Calculated properties

r2SCAN+rVV10 gives CsRb2Au3Bi2 in R3m an atomic volume of 35 Å^3/atom.
HSE06 predicts that HgCdSe2 in I-42d has a calculated direct band gap of 0.67 eV.
In the lab, GeSe2 (amorphous) shows a density of 4.16 g/cm³ (293 K). In the lab, GeSe2 (phase not stated) shows a cohesive energy of 3.14 eV per atom (heats of formation). r2SCAN+rVV10 predicts that cristobalite-like GeSe2 in I-42d has a density of 4.73 g cm⁻³, an E_compound − E_competing phases of -34 meV atom⁻¹ and an energy of cohesion of 3.46 eV/atom.
r2SCAN gives CaFe2PtO6 in R3 a max. atomic moment of 3.85 μ_B, a volume magnetization μ_0M of 0.00 T and an energy gain of the FM state over the most stable alternative spin configuration of -130 meV per magnetic atom.